Crystal  Case  Functional  Remark  ETS − EIS, with the reactants adsorbed separately as the initial state [eV]
ALD surface step MoO2Br2* + B* → MoO2Br* + BBr* on Mo(110) with 23.2 nm⁻² of preadsorbed B  slab area 1.12 × 10⁻¹⁴ cm² per cell  optB88-vdW//rev-vdW-DF2  the same calculation in rev-vdW-DF2 missed its lab check on clean surfaces' barriers; only an estimate, as no saddle converged  0.01
CH2CHCH* + O* → CH2CHC* + OH* on Ru(0001)  -  r²SCAN+rVV10//rev-vdW-DF2  the same calculation in rev-vdW-DF2 missed its lab check  1.54
reaction RhCp(CO)2* + O* → RhCp(CO)* + CO2* on Rh(211)  -  optB88-vdW//rev-vdW-DF2  the same calculation in rev-vdW-DF2 missed its lab check; a bond is so stretched that an adsorbate may be little more than its pieces; the saddle is only one stage's, and another may be higher; the barrier may be far too high, as the path may not begin at the reactant's lowest pose; DFT didn't follow the whole path  1.59